{"compound": "Rb2W4O13 (rubidium tungsten oxide)", "space_group": "No. 35", "method": "r²SCAN", "highest thin-film figure of merit for energy harvesting (e31,f²/ε) [GPa]": 15.8}
{"compound": "Na1 O3 Rb1 Si1", "space_group": "No. 64", "method": "a symmetry test for piezoelectricity", "highest thin-film figure of merit for energy harvesting (e31,f²/ε) [GPa]": 0.0, "d_h [pC/N]": 0.0, "largest shear component of the piezoelectric tensor d_ij [pC/N]": 0.0, "k²_max (thickness-shear mode) [%]": 0.0}
{"compound": "Br2 Na5 S4 Sb1", "space_group": "No. 38", "method": "GGA-PBEsol", "highest thin-film figure of merit for energy harvesting (e31,f²/ε) [GPa]": 9.6}
{"compound": "Nb3 O12 Rb4 Sb1", "space_group": "No. 166", "method": "a symmetry test for piezoelectricity", "highest thin-film figure of merit for energy harvesting (e31,f²/ε) [GPa]": 0.0, "d_h [pC/N]": 0.0, "largest shear component of the piezoelectric tensor d_ij [pC/N]": 0.0, "k²_max (thickness-shear mode) [%]": 0.0}
{"compound": "Rb2GaAlF6 (rubidium gallium aluminum fluoride)", "space_group": "No. 225", "method": "a symmetry test for piezoelectricity", "highest thin-film figure of merit for energy harvesting (e31,f²/ε) [GPa]": 0.0, "d_h [pC/N]": 0.0, "largest shear component of the piezoelectric tensor d_ij [pC/N]": 0.0, "k²_max (thickness-shear mode) [%]": 0.0}
{"compound": "NaSnCl3", "space_group": "R3c", "method": "GGA-PBEsol", "highest thin-film figure of merit for energy harvesting (e31,f²/ε) [GPa]": 5.1}
{"compound": "As2 F18 Na3 Sb1", "space_group": "No. 148", "method": "a symmetry test for piezoelectricity", "highest thin-film figure of merit for energy harvesting (e31,f²/ε) [GPa]": 0.0, "d_h [pC/N]": 0.0, "largest shear component of the piezoelectric tensor d_ij [pC/N]": 0.0, "k²_max (thickness-shear mode) [%]": 0.0}
{"compound": "sphene (CaTiSiO5)", "space_group": "No. 15", "method": "a symmetry test for piezoelectricity", "highest thin-film figure of merit for energy harvesting (e31,f²/ε) [GPa]": 0.0, "d_h [pC/N]": 0.0, "largest shear component of the piezoelectric tensor d_ij [pC/N]": 0.0, "k²_max (thickness-shear mode) [%]": 0.0}